Computed values

At the r2SCAN level, NbV2CN2 in Pm shows a V/N of 10.3 Å³/atom.